Crystal  Symmetry  Case  Functional  Remark  Mean outward shift of the defect site's first shell of neighbours [Å]  Largest shift of a host atom [Å]
PdPt₃CaB  P6/mmm  neutral V_B defect, 36-atom simulation cell  r²SCAN  -  -0.006  0.152
RhBa₄O₆  I4/mmm  neutral V_O defect (next to 6 Ba), 33-atom simulation cell  r²SCAN  -  0.130  0.216
RuKO₃  R3̄  neutral V_Ru defect, 70-atom simulation cell  r²SCAN  doubtful: the cells may differ in a second way, such as a distortion that only some of them made, so their differences needn't come from the stated change  0.399  0.628
V14WMo  Cmmm  neutral V vacancy (site 5 of 6), 32-atom cell  r²SCAN  -  -0.023  0.134
In₇Ir₂Ca  I4/mmm  neutral V_Ir defect, 30-atom simulation cell  r²SCAN  -  0.004  0.123
Bi₃Mg₄Rb  P4/mmm  neutral V_Mg defect, 32-atom simulation cell  r²SCAN  -  -0.032  0.083
BiMgRb  P4/nmm  neutral V_Mg defect, 24-atom simulation cell  r²SCAN  -  -0.001  0.132
AuFr₄Cl₃  Cmmm  neutral V_Fr defect (next to 1 Au and 5 Cl), 32-atom simulation cell  r²SCAN  -  0.212  0.267
PdSrP  P6̄m2  neutral V_Sr defect, 24-atom simulation cell  r²SCAN  -  0.001  0.070
InPt₆W  P4/mmm  neutral W_In defect, 32-atom simulation cell  r²SCAN  -  -0.073  0.094
Y8Pt3PSe4  R-3m  neutral Se vacancy (site 2 of 2), 32-atom cell  r²SCAN  -  0.003  0.038
CdHgZn2S4  P-42m  neutral Cd vacancy, 32-atom cell  r²SCAN  -  -0.134  0.280
AlIn₂PSb₂  Cm  neutral V_Sb defect (site 1 of 4), 36-atom simulation cell  r²SCAN  -  -0.529  1.054
Ni₃PtFe₄  Pmma  neutral V_Ni defect (site 2 of 3), 32-atom simulation cell  PBEsol  -  -0.010  0.044
LiNaPo  P4/nmm  neutral V_Na defect, 24-atom simulation cell  r²SCAN  -  -0.026  0.096
ordered Mg₀.₅Cd₀.₅Se  P3m1  neutral V_Se defect (site 6 of 6), 48-atom simulation cell  r²SCAN  -  -0.214  0.407
Hf2ZrNb2S10  P3m1  neutral S vacancy (site 9 of 10), 45-atom cell  r²SCAN+D3(BJ)  -  0.391  0.423
ordered Si₁.₅Ge₀.₅C  C222  neutral V_C defect (site 2 of 3), 24-atom simulation cell  PBEsol  -  -0.010  0.374
Ti₄GeC₂P  P6̄m2  neutral V_Ti defect (site 1 of 2), 32-atom simulation cell  r²SCAN  -  0.110  0.111
Ga₆InP₇  R3m  neutral In_P defect (site 4 of 7), 42-atom simulation cell  r²SCAN  -  0.197  0.223
AgBa₂B₂O₆  C2/m  neutral V_Ag defect, 66-atom simulation cell  r²SCAN  -  0.320  0.335
ordered Mg₀.₂₅Cd₀.₂₅Zn₀.₅Te  R3m  neutral Cd_Zn defect (site 1 of 2), 32-atom simulation cell  r²SCAN  -  0.128  0.161
ordered HgSe₀.₅Te₀.₅  R3m  neutral Te_Se defect (site 2 of 2), 32-atom simulation cell  r²SCAN  -  0.106  0.114
Zn₂SrP₂  P3̄m1  neutral V_Zn defect, 30-atom simulation cell  r²SCAN  -  0.038  0.148
NiTeO₂  P1  neutral V_O defect (site 7 of 8), 32-atom simulation cell  PBEsol  -  -0.232  0.431
Pt₂Ru  I4/mmm  neutral V_Ru defect, 27-atom simulation cell  r²SCAN  -  -0.043  0.099
ordered Ga₀.₇₅Al₀.₂₅P₀.₆₂₅As₀.₃₇₅  Pm  neutral V_Ga defect (site 3 of 6), 32-atom simulation cell  r²SCAN  -  -0.075  0.242
Hg₄CdMg₂Te₇  R3m  neutral V_Hg defect (site 4 of 4), 42-atom simulation cell  r²SCAN  -  -0.233  0.245
SnGe13  P1  neutral Ge vacancy (site 2 of 13), 28-atom cell  r²SCAN  -  -0.209  0.295
Ga₆PAs₅  P31m  neutral V_Ga defect (site 3 of 3), 36-atom simulation cell  r²SCAN  -  -0.154  0.257
VW₃S₇Se  Pm  neutral vanadium-on-W antisite defect (next to 4 S and 2 Se), 24-atom simulation cell  r²SCAN+D3(BJ)  -  -0.050  0.055
Ni₄Zr₃Si₂  P31m  neutral V_Ni defect (12-fold site), 27-atom simulation cell  r²SCAN  -  0.005  0.105